{"formula": "Ag2CuSn", "sg": "Pm", "case": "uniaxial [010] strain of -1.6%", "xc": "PBE", "lattice constant a [Å]": 6.016, "lattice constant b [Å]": 4.607, "lattice constant c [Å]": 10.31, "density [g/cm³]": 9.252, "mean distance to the nearest neighbour [Å]": 2.828, "shortest distance from Ag to its first shell of neighbours [Å]": 2.789}
{"formula": "spinel In2NiS4", "case": "uniaxial [111] strain of -0.75%", "xc": "PBEsol", "lattice constant a [Å]": 10.36, "density [g/cm³]": 4.978, "mean distance to the nearest neighbour [Å]": 2.322, "shortest distance from S to its first shell of neighbours [Å]": 2.203, "longest distance from S to its first shell of neighbours [Å]": 2.208, "mean transverse strain [%]": 0.233, "observed": "unstrained In2NiS4 (inverse spinel, Fd-3m): density 4.8 g/cm³; unstrained In2NiS4 (spinel, Fd-3m): a = 10.464 Å"}
{"formula": "VTe2", "case": "sheet", "xc": "PBE", "lattice constant a [Å]": 3.605, "mean distance to the nearest neighbour [Å]": 2.708, "height between the outermost atoms [Å]": 3.465, "shortest distance from Te to its first shell of neighbours [Å]": 2.708, "longest distance from Te to its first shell of neighbours [Å]": 2.708}
{"formula": "Cr5Fe7Y", "sg": "Imm2", "xc": "PBE", "lattice constant a [Å]": 4.720, "lattice constant b [Å]": 8.267, "lattice constant c [Å]": 8.311}
{"formula": "In3NP2", "sg": "Pm", "case": "(001) biaxial strain, ε = -0.8%", "xc": "r²SCAN", "lattice constant a [Å]": 6.804, "lattice constant b [Å]": 3.926, "lattice constant c [Å]": 9.721, "density [g/cm³]": 5.377, "mean distance to the nearest neighbour [Å]": 2.322, "shortest distance from In to its first shell of neighbours [Å]": 2.185}
{"formula": "AsGaIn2Sb2", "sg": "Imm2", "case": "(010) biaxial strain, ε = +1.2%", "xc": "r²SCAN", "lattice constant a [Å]": 4.474, "lattice constant b [Å]": 13.24, "lattice constant c [Å]": 6.332, "density [g/cm³]": 5.470, "mean distance to the nearest neighbour [Å]": 2.637, "shortest distance from In to its first shell of neighbours [Å]": 2.658}
{"formula": "AuCuIn2O4", "sg": "C2/m", "xc": "PBEsol", "lattice constant a [Å]": 12.09, "lattice constant b [Å]": 3.316, "lattice constant c [Å]": 5.715, "density [g/cm³]": 8.129, "mean distance to the nearest neighbour [Å]": 1.992, "β of the conventional cell [°]": 98.82}
{"formula": "AlGaN2", "sg": "Pm", "case": "(100) biaxial strain, ε = -1.5%", "xc": "PBEsol", "lattice constant a [Å]": 5.103, "lattice constant b [Å]": 2.881, "lattice constant c [Å]": 7.061, "density [g/cm³]": 5.985, "mean distance to the nearest neighbour [Å]": 2.030, "shortest distance from Ga to its first shell of neighbours [Å]": 2.054}
{"formula": "GeSe6Sn2", "case": "2D sheet", "xc": "PBEsol", "lattice constant a [Å]": 6.460, "mean distance to the nearest neighbour [Å]": 2.601, "height between the outermost atoms [Å]": 3.115, "shortest distance from Sn to its first shell of neighbours [Å]": 2.703, "longest distance from Sn to its first shell of neighbours [Å]": 2.703}
{"formula": "SrGdAl3O7", "sg": "Cmm2", "xc": "PBE+U", "lattice constant a [Å]": 11.07, "lattice constant b [Å]": 11.22, "lattice constant c [Å]": 5.202}
{"formula": "Cu5Ni3", "sg": "P2/m", "case": "(010) biaxial strain, ε = +0.75%", "xc": "PBE", "lattice constant a [Å]": 4.425, "lattice constant b [Å]": 2.513, "lattice constant c [Å]": 8.469, "density [g/cm³]": 8.841, "mean distance to the nearest neighbour [Å]": 2.513, "shortest distance from Ni to its first shell of neighbours [Å]": 2.513}
{"formula": "As2GaIn", "sg": "P3m1", "case": "(11-20) biaxial strain, ε = +1.5%", "xc": "PBEsol", "lattice constant a [Å]": 4.184, "lattice constant c [Å]": 6.954, "density [g/cm³]": 5.335, "mean distance to the nearest neighbour [Å]": 2.527, "shortest distance from In to its first shell of neighbours [Å]": 2.598, "longest distance from In to its first shell of neighbours [Å]": 2.663}
{"formula": "rhombohedral Sb", "sg": "R-3m", "case": "-1% biaxial strain in the (0001) plane", "xc": "PBEsol", "lattice constant a [Å]": 4.283, "lattice constant c [Å]": 11.16, "density [g/cm³]": 6.843, "mean distance to the nearest neighbour [Å]": 2.922, "shortest distance from Sb to its first shell of neighbours [Å]": 2.922, "longest distance from Sb to its first shell of neighbours [Å]": 3.286, "observed": "unstrained Sb (R-3m): density 6691 kg/m³ (293 K); unstrained Sb (rhombohedral, R-3m): a = 4.307, c = 11.273 Å (hexagonal axes)"}
{"formula": "MoTe4W", "sg": "Cm", "case": "uniaxial [010] strain of +0.8%", "xc": "rev-vdW-DF2", "lattice constant a [Å]": 14.23, "lattice constant b [Å]": 3.570, "lattice constant c [Å]": 6.125, "density [g/cm³]": 8.518, "mean distance to the nearest neighbour [Å]": 2.732, "shortest distance from W to its first shell of neighbours [Å]": 2.730}
{"formula": "MoN7W6", "sg": "Cm", "case": "uniaxial [010] strain of +0.5%", "xc": "PBE", "lattice constant a [Å]": 7.620, "lattice constant b [Å]": 2.882, "lattice constant c [Å]": 13.19, "density [g/cm³]": 14.87, "mean distance to the nearest neighbour [Å]": 2.179, "shortest distance from N to its first shell of neighbours [Å]": 2.148}
{"formula": "C2HfZr", "sg": "P4/mmm", "case": "uniaxial [001] strain of +0.5%", "xc": "PBE", "lattice constant a [Å]": 3.307, "lattice constant c [Å]": 4.703, "density [g/cm³]": 9.483, "mean distance to the nearest neighbour [Å]": 2.338, "shortest distance from Hf to its first shell of neighbours [Å]": 2.338, "longest distance from Hf to its first shell of neighbours [Å]": 2.352}
{"formula": "AgNaO", "sg": "F-43m", "xc": "PBEsol", "lattice constant a [Å]": 5.585, "density [g/cm³]": 5.599, "mean distance to the nearest neighbour [Å]": 2.418, "shortest distance from Na to its first shell of neighbours [Å]": 2.418, "longest distance from Na to its first shell of neighbours [Å]": 2.418}
{"formula": "NbWCN", "sg": "Pmma", "case": "-1.5% biaxial strain in the (001) plane", "xc": "r²SCAN", "lattice constant a [Å]": 5.464, "lattice constant b [Å]": 2.916, "lattice constant c [Å]": 5.171, "density [g/cm³]": 12.20, "mean distance to the nearest neighbour [Å]": 2.158, "shortest distance from W to its first shell of neighbours [Å]": 2.146}
{"formula": "InO6Sr2Ta", "sg": "C2/m", "case": "(100) biaxial strain, ε = +2%", "xc": "PBE", "lattice constant a [Å]": 9.996, "lattice constant b [Å]": 5.920, "lattice constant c [Å]": 5.949, "density [g/cm³]": 6.637, "mean distance to the nearest neighbour [Å]": 2.133, "shortest distance from Sr to its first shell of neighbours [Å]": 2.553}
{"formula": "BaBrNSr", "sg": "R3m", "case": "uniaxial [0001] strain of +2.4%", "xc": "PBEsol", "lattice constant a [Å]": 3.965, "lattice constant c [Å]": 23.36, "density [g/cm³]": 4.995, "mean distance to the nearest neighbour [Å]": 2.820, "shortest distance from Br to its first shell of neighbours [Å]": 3.218, "longest distance from Br to its first shell of neighbours [Å]": 3.517}
{"formula": "Ge5S3Se5Sn3", "case": "2D sheet", "xc": "PBE", "lattice constant a [Å]": 3.928, "lattice constant b [Å]": 9.031, "mean distance to the nearest neighbour [Å]": 2.559, "height between the outermost atoms [Å]": 8.498}
{"formula": "BiSe4Ta", "case": "2D sheet, in-plane uniaxial ε = -0.5%, ⊥ shortest lattice translation", "xc": "PBE", "lattice constant a [Å]": 3.645, "lattice constant b [Å]": 6.836, "mean distance to the nearest neighbour [Å]": 2.639, "height between the outermost atoms [Å]": 3.474, "shortest distance from Ta to its first shell of neighbours [Å]": 2.507, "longest distance from Ta to its first shell of neighbours [Å]": 2.675}
{"formula": "PdPt2", "sg": "P-3m1", "xc": "PBE", "lattice constant a [Å]": 2.791, "lattice constant c [Å]": 6.878, "density [g/cm³]": 17.77, "mean distance to the nearest neighbour [Å]": 2.790}
{"formula": "SrCd4S5", "sg": "R-3m", "xc": "PBEsol", "lattice constant a [Å]": 3.920, "lattice constant c [Å]": 47.27, "density [g/cm³]": 5.524, "mean distance to the nearest neighbour [Å]": 2.737}